Calculations on C:H glass (5 at.% H, 3.084 g/cc) with r2SCAN+rVV10 (remark: a learned potential made the glass; the glass is under strong stress; this method failed its lab check; its conductivities tend to be low) yield a harmonic (Allen-Feldman) thermal conductivity at 100 K of 0.461 W m-1 K-1, a harmonic (Allen-Feldman) thermal conductivity at 150 K of 0.932 W m-1 K-1, a harmonic (Allen-Feldman) thermal conductivity at 200 K of 1.43 W m-1 K-1, a harmonic (Allen-Feldman) thermal conductivity at 250 K of 1.91 W m-1 K-1, a harmonic (Allen-Feldman) thermal conductivity at 400 K of 2.96 W m-1 K-1 and a harmonic (Allen-Feldman) thermal conductivity at 500 K of 3.39 W m-1 K-1. Calculations on antisite Si on the Hf site in HfSiO<sub>4</sub> glass with hybrid DFT (HSE06) (remark: this method missed its lab check; a learned potential made the glass; only 2 of 6 sites gave a value) yield a standard deviation over sites of the vertical charge transition level above the VBM, charge +1 to 0 of 0.37 eV and a standard deviation over sites of the vertical charge transition level above the VBM, charge -1 to 0 of 1.02 eV. With r2SCAN+rVV10, we obtain for Si<sub>21.79</sub>O<sub>59.97</sub>B<sub>6.78</sub>Ba<sub>0.97</sub>Na<sub>6.53</sub>K<sub>3.96</sub> glass (remark: a learned potential made the glass) an average B Born effective charge Z* of 2.11 e, an average Ba Born effective charge Z* of 2.52 e, an average K Born effective charge Z* of 1.18 e, an average Na Born effective charge Z* of 1.07 e, an average O Born effective charge Z* of -1.59 e and an average Si Born effective charge Z* of 3.07 e. Calculations on Se-Te-In glass (40 at.% Te and 5 at.% In, balance Se) with r2SCAN with HSE06's shift (remark: a learned potential made the glass) yield a refractive index at 1550 nm of 3.831.